DFT results

DFT-HSE06 predicts that interstitial O in a stack of monoclinic HfO2(010) between TiN(001) electrodes with 7.5 more O per nm² (8.1 Å from the electrode's outer plane at interface 1, in the monoclinic HfO2, 9.4×10¹³ per cm²) (remark: one site in one model) has a defect charge state q at the Fermi level of the electrode of -2 e, a Bader electron transfer from the defect to the electrode of -0.75, a shortest bond length of the O atom, to Hf of 2.050 Å and a Bader charge on O of -1.34 e.

HSE06 (relaxed in HSE06) predicts that interstitial Cl in amorphous Ga-Zn-O with an Ga/Zn atomic ratio of 5/1 (mean over sites, EF = Ec, versus ½Cl₂) (remark: a learned potential made the glass; not checked against measurements) has a defect formation energy E^f[X^q] for q = -1 of -1.15 eV.

RPBE on r2SCAN geometries gives Ta diffusing by the vacancy mechanism in hexagonal Al1 N1 Ti2 (P6₃/mmc) (substitutional on the Al site, paired with V_Al) (remark: the same calculation in r2SCAN missed its lab check; diffusion in real samples may be far faster) an activation energy of diffusion with equilibrium vacancies, referenced to bulk Al of 3.79 eV.

LAK on r2SCAN geometries predicts that a Zn atom (bonded to 4 O; 2.73 Å from the defect) at an O vacancy (charge +2; the missing O was bonded to 3 Zn; nearest metals Zn at 2.1 Å, Zn at 2.7 Å, Zn at 2.7 Å, Ga at 3.2 Å and Zn at 3.3 Å) in amorphous Ga-Zn-O with Ga:Zn = 1:2 (remark: such values missed their lab check; a learned potential made the glass; includes a lasting rearrangement of the glass; the sign means little, as η is near 1) has a ⁶⁷Zn NQCC (C_Q) of -30.6 MHz.

DFT-PBEsol predicts that lateral Pd transport along the coincidence interface of the (111) face of Cu with the Si-terminated (111) face of 3C-SiC (13:9 coincidence cell, rotation angle 13.9°, SiC strained by -1.4% and -1.4%) (remark: the same calculation in r2SCAN missed its lab check; an idealized interface) has a diffusion barrier of the Pd_CuV_Cu pair along [-101] of 0.93 eV and a diffusion barrier of the Pd_CuV_Cu pair along [1-21] of 0.93 eV.

DFT-HSE06 gives an added As atom (bonded to 3 As at 2.46 to 2.48 Å; 8.1 Å into the In0.5Ga0.5As from the interface) at As on Ga's site with added H (charge +1; 8.8 Å into the In0.5Ga0.5As from the interface) in a stack of overlayer of Al₂O₃ on (001)-oriented In₀.₅Ga₀.₅As terminated by arsenic atoms (remark: one small model of the interface; the alloy is an ordered stand-in) an IAO atomic charge of arsenic in the electronic ground state of 0.14 e.

RPBE on r2SCAN geometries predicts that Mg diffusing by the vacancy mechanism in hexagonal B2 Zr1 (P6/mmm) (substitutional on the Zr site, paired with V_Zr) (remark: not checked against measurements; may not be converged with the cell's size) has a solute–vacancy binding energy (positive = attractive) of -0.28 eV.

PBE0-D3(BJ)/SMD//B3LYP-D4 gives neutral Si–N bond hydrolysis in SiF₃–N(CH₃)₂ (SiCN cluster model) in water (neat H₂O, associative path, 3 added explicit H₂O) (remark: this method missed its lab check) a ΔG of the reactant complex vs. separated reactants (25 °C) of 20.8 kJ mol⁻¹, a ΔG‡(TS1) vs. separated reactants (Si–O formation, 25 °C) of 45.9 kJ mol⁻¹, a free energy of intermediate 1 (adduct) at 25 °C with respect to the separated reactants of 24.9 kJ mol⁻¹, a ΔG(IM2) relative to isolated reactants (adduct, T = 25 °C) of 27.5 kJ mol⁻¹, a ΔG(INT3, adduct) vs. separated reactants at 25 °C of -53.1 kJ mol⁻¹ and a G(TS4) − G(separated reactants), Si-N breaks, 2 H transfers, 25 °C of -13.2 kJ mol⁻¹.

PBE0-D3(BJ)//ωB97X-D3(BJ) gives the product complex of the gas-phase abstraction Ni(tmeda)Cl2 + F → Ni(CH3N(CH2)CH2CH2N(CH3)CH3)Cl2 + HF (doublet; tmeda: tetramethylethylenediamine) (remark: not checked against measurements; spin-contaminated) a H(298 K) − ΣH(free reactants, 298 K) of -267.5 kJ mol⁻¹.

PBEsol on HSE06 geometries gives Li on Zn's site next to interstitial F in InGaZnO4 (P2/m) (Ga and Zn ordered in rows, charge +1, spin 3/2, about C1 symmetry, nucleus: Zn with 4 O at 1.94 to 1.98 Å, 4.22 Å from the atom with the most spin) (remark: the isotropic part lacks core polarization) an isotropic part of the zinc-67 hyperfine coupling of -5.57 MHz and an axial hyperfine parameter b(⁶⁷Zn) (where A∥ = a + 2b) of 1.17 MHz.

r2SCAN on HSE06 geometries predicts that N on O's site next to S on O's site in wurtzite ZnO (P63mc) (charge +2, spin 1/2, about C1 symmetry, nucleus: Zn with 3 O at 1.91 to 1.95 Å and 1 S at 2.38 Å, 3.3 Å from the atom with the most spin) (remark: the isotropic part lacks core polarization) has an isotropic part of the zinc-67 hyperfine coupling of -7.66 MHz and an axial hyperfine parameter b(⁶⁷Zn) (where A∥ = a + 2b) of 2.96 MHz.

LAK with a full core hole on r2SCAN geometries gives the O atom (of those within 4 Å) whose 1s level changes most at an O vacancy (charge 0) in amorphous Ga-Zn-O with Ga:Zn = 1:1 (remark: such values missed their lab check; a learned potential made the glass; some sites include a lasting rearrangement of the glass) an onset energy E_onset of the O K absorption edge at 0.25 Mb (average of the 4 sites with a first coordination shell of 3 Ga, 1 eV broadening, calibrated against the measured ZnO peak) of 532.67 eV, a mean E_onset at the O K edge (6 sites bonded to 1 Ga + 2 Zn, threshold 0.25 Mb, broadening 1 eV, calibrated to expt. ZnO peak) of 531.78 eV, a mean E_onset at the O K edge (5 sites bonded to 1 Ga + 3 Zn, threshold 0.25 Mb, broadening 1 eV, calibrated to expt. ZnO peak) of 532.10 eV, a mean O K-edge centroid energy for 32 sites (528–548 eV window, 1 eV broadening, calibrated against the experimental ZnO peak) of 538.67 eV, an O K-edge absorption centroid (528–548 eV, 1 eV broadening, calibrated to the measured ZnO peak, minimum over 32 sites) of 538.31 eV and a highest O K-edge XAS centroid among 32 sites (528–548 eV window, 1 eV broadening, aligned to the experimental peak of ZnO) of 539.04 eV.

r2SCAN+rVV10 predicts that the band of the Hf-O stretch of OH bonded to Hf (mixed with the antisymmetric Hf-O stretch of O bonded to two Hf; one mode per cell) at the reacting site after the step Hf-O-H* + HfCl4 → Hf-O-HfCl3* + HCl (earlier: HfCl4 binds at O-H and loses Cl as HCl, then H2O replaces the grafted group's Cl with OH, releasing HCl (three times)) on hydroxylated (101) face of α-cristobalite SiO₂ with 4.9 OH nm⁻² present as single silanols (1.6 nm² per periodic cell) (remark: such values missed their lab check in r2SCAN+rVV10; the product may have lower forms; less sure, as it couples to atoms that were held) has an ω_harm of 643 cm-1 and a harmonic frequency ω of the deuterated analog (D for H) of 626 cm-1.

PBEsol on HSE06 geometries predicts that a defect pair of Al replacing Sn and Ta replacing Sn in rutile SnO₂ (P4₂/mnm) (charge +1, spin 1/2, about Cs symmetry, nucleus: Sn with 6 O at 2.01 to 2.21 Å, 2.21 Å from the atom with the most spin) (remark: the isotropic part lacks core polarization) has a Fermi contact term of the ¹¹⁹Sn hyperfine interaction of 118 MHz and an anisotropic ¹¹⁹Sn hyperfine coupling constant b (A∥ = a + 2b) of 3.21 MHz.

r2SCAN+rVV10 predicts that Al-doped polar orthorhombic HfO₂ (Pca2₁) with Al on 12.5% of cation sites and charge-compensating vacancies on 3.12% of O sites (uniform cation-plane-crossing switching path through Pbcm (oxygen crosses), (001) film, ε_biax = -2%, one quasirandom Hf₂₈Al₄O₆₂ cell) (remark: a more distorted form of the stress-free polar phase is lower) has a mean anion displacement between the two polarization states, relative to the cations of 0.849 Å and an effective charge per anion over the polarisation reversal path of -2.00 e.

DFT-r2SCAN predicts that interstitial Ag in HfZrO4 (P-1) (an ordered alloy) (remark: this charge state isn't settled) has a nearest-neighbour Ag–O distance, charge state -2 of 2.17 Å.